DFT results

At the r2SCAN+rVV10 level, C5H6N6S4 [P-1, no. 2] shows an effective mass of electrons of 4.80 m_e.